the gas-phase reaction Zr(N(CH3)2)4 + cyclo[CH2SiH2CH2SiH2] → Zr(CH2SiH2CH2SiH2N(CH3)2)(N(CH3)2)3 (second reactant: a molecular model of a carbosilane ring of two Si; surface modeled: a low-k organosilicate) was studied in r2SCAN-D4//ωB97X-D3(BJ) (remark: not checked against measurements; the new group bends back onto the metal, which a surface may not allow), where its enthalpy change of the reaction at 298 K equals -73.7 kJ mol⁻¹.
Within scalar-relativistic r2SCAN, the isolated neutral Sn–La diatomic system (lowest state found, V(r)/(Z_1Z_2e²/4πε_0r)) (remark: not checked against measurements) is found to have a screening function of the repulsive pair potential at 0.35 Å of 0.0859, a screening function of the repulsive pair potential at 0.4 Å of 0.0685, a screening function of the repulsive pair potential at 0.45 Å of 0.0551, a screening function of the repulsive pair potential at 0.5 Å of 0.0449, a screening function of the repulsive pair potential at 0.6 Å of 0.0297 and a screening function of the repulsive pair potential at 0.7 Å of 0.0206.
Within CCSD(T)//ωB97X-D3(BJ), the F⁻ + CI2⁺ ion-pair channel of gas-phase CFI2 under electron impact (remark: not checked against measurements) is found to have a thermochemical threshold at 0 K of 8.98 eV.
polar orthorhombic (Pca21) Hf0.5Zr0.5O2 with Ti on 6.25% of the cation sites ((001) film at +2% biaxial strain, one quasi-random Hf15Zr15Ti2O64 cell, uniform polarization reversal with the polar and spacer layers swapping roles) was studied in r2SCAN+rVV10 (remark: this method missed its lab check; the path passes a structure below both polar states; real films switch at far lower fields), where its intrinsic coercive field from max. dE/dP along the path, forward switching equals 27.3 MV/cm and its backward intrinsic coercive field (maximum-slope estimate from the switching path) equals 29.0 MV/cm.
Within r2SCAN on r2SCAN+rVV10 geometries, a C atom (bonded to 3 H and C) of intact adsorbed EtCOOH on pristine iridium (111) substrate (at a coverage of 0.98/nm²) is found to have a Q_Bader of C (ground state) of 0.00 e.
Within r2SCAN, 3C-SiC (space group F-43m) doped with 1.8×10²¹ cm⁻³ Ga occupying 3.7% of the Si sites (periodic charge-neutral doping, pristine r2SCAN lattice constants, SOC not included) (remark: the same calculation in HSE06 missed its lab check) is found to have a computed shift in band-gap energy when the undoped host is given as many holes, balanced by a uniform negative background charge of 0.046 eV, a hole optical effective mass (undoped host, same hole concentration, jellium background) of 0.719 m_e and a ħω_p (unscreened, undoped host with jellium background, equal hole density) of 1.85 eV.
Within HSE06 on r2SCAN geometries, an O atom (bonded to 2 In, 1 Ga and 1 Zn; 3.96 Å from the defect) at interstitial H (charge -1; as H on metal; nearest metals In at 1.8 Å, In at 2.1 Å, Ga at 2.9 Å, In at 3.6 Å and In at 3.7 Å) in amorphous mixed oxide of indium, gallium and zinc in the atomic proportions 10:1:1 (remark: such values missed their lab check; a learned potential made the glass; usually not the lowest form at this charge) is found to have a NQCC C_Q for ¹⁷O of 2.06 MHz.
Interstitial Ir in beta-Si3N4 (P63/m) (net spin 2 μB at charge +1 and 1 μB at charge 0) was studied in HSE06 (remark: from an extrapolated curve; such barriers missed their lab check, and real ones can be far lower), where its hole capture barrier E_b (classical, CCD, initial charge state q = 0) equals 0.63 eV.
the product complex of the gas-phase reaction Hf(N(CH3)2)3Cp + Si(OH)(NH2)3 → Hf(OSi(NH2)3)(N(CH3)2)2Cp + HN(CH3)2 (singlet; second reactant: a molecular model of a silanol on nitride; surface modeled: silicon nitride) was studied in ωB97X-D3(BJ), where its hafnium–nitrogen distance for the bond that the reaction cleaves equals 2.49 Å, its MBO(Hf–N) for the bond broken during the reaction equals 0.31, its hydrogen–oxygen distance for the bond that the reaction cleaves equals 2.58 Å, its MBO(H–O) for the bond broken during the reaction equals 0.00, its d(Hf–O) for the bond formed by the reaction equals 2.03 Å and its Mayer bond index of the Hf-O bond that the reaction creates equals 0.79.
Within r2SCAN, interstitial Cl in amorphous InGaZnO4 (charge -1, as a chloride ion, with Cl bonded to Zn at 2.48 Å, Zn at 2.55 Å, Zn at 2.57 Å) (remark: a learned potential made the glass) is found to have a harmonic frequency of the defect's highest localized mode with the host clamped of 257 1/cm and a Bader charge q_Bader of that Cl of -0.70 e.
Te on the C site (Te_C) in 4H-SiC (P63mc) (4H, C(k) site, q = +2, free-carrier scattering neglected, directionally averaged) was studied in HSE06 (partly with r2SCAN force constants) + T-matrix and Boltzmann transport (remark: the same calculation in r2SCAN missed its lab check on dopants that give free carriers; the defect's scattering is probably a little low; from a small supercell, whose images affect the defect strongly), where its critical defect density n_c for a 10% loss of lattice thermal conductivity (LTC) at room temperature equals 1e+18 cm⁻³ and its critical defect density n_c for a 50% loss of lattice thermal conductivity (LTC) at room temperature equals 3e+19 cm⁻³.
Sc-doped rutile TiO2 with 1 Sc replacing Ti and 1 interstitial H per 16 formula units (space group P1, fully optimized lattice, most stable atomic arrangement found) was studied in r2SCAN+rVV10 (remark: not checked against measurements; the rutile cell can't hold a distortion that may lower it), where its ECN of Sc equals 6, its maximum displacement of scandium atoms from their ideal sites equals 0.01 Å, its maximum displacement of oxygen atoms from their ideal sites equals 0.21 Å, its ⟨H–X⟩ bond length equals 0.980 Å, its min. H bond length equals 0.980 Å and its ECN of H equals 1.
Within HSE06 on r2SCAN+rVV10 geometries, vacancy-compensated Ba-doped Pca2₁ HfO2, Ba on 3.12% of cation sites and vacancies on 1.56% of O sites (film orientation (001), biaxial strain +2%, one Hf31BaO63 SQS, switching path: uniform, polar ↔ spacer layer swap) (remark: not checked against measurements) is found to have a switching barrier E_b of 18.2 meV per formula unit.
Al-doped wurtzite Ga0.75Sc0.25N with Al on 25% of cation sites (0 GPa, Ga24Sc12Al12N48 quasirandom supercell, single configuration) was studied in r2SCAN+rVV10, where its mean Born effective charge of gallium at right angles to the c axis equals 2.66 e, its mean Z*_zz of Ga (z ∥ c) equals 2.76 e, its mean Born effective charge of aluminum at right angles to the c axis equals 2.66 e, its mean Z*_zz of Al (z ∥ c) equals 2.77 e, its mean Born effective charge of scandium at right angles to the c axis equals 3.00 e and its mean Z*_zz of Sc (z ∥ c) equals 3.30 e.
an isolated pair of neutral Zn and In atoms (lowest electronic state found, head-on collision, by centre-of-mass energy) was studied in scalar-relativistic PBE0 (remark: not checked against measurements), where its minimum interatomic separation R_min in a collision at 1 eV equals 2.144 Å, its minimum interatomic separation R_min in a collision at 3 eV equals 1.932 Å, its minimum interatomic separation R_min in a collision at 10 eV equals 1.652 Å, its minimum interatomic separation R_min in a collision at 30 eV equals 1.385 Å, its minimum interatomic separation R_min in a collision at 100 eV equals 1.112 Å and its minimum interatomic separation R_min in a collision at 300 eV equals 0.873 Å.
a single Pd atom on free-standing graphene with a divacancy, 4 rim atoms replaced by N and O in turn was studied in rev-vdW-DF2 on r2SCAN+rVV10 geometries (remark: not checked against measurements; may not be converged; a trap on the path costs more to leave; leaving the opening costs more), where its ΔE‡ for passage through the sheet, relative to the landing site equals 0.23 eV.